Computed values

crystal	symmetry	method	remark	E_mix (ref. In2Ga3Sc3N8 and In2As3Sc3N8, both Pm) [meV per atom]
In2GaAs2Sc3N8	Pm	r2SCAN	doubtful: the cell and its end members may not have kept one structure	80.02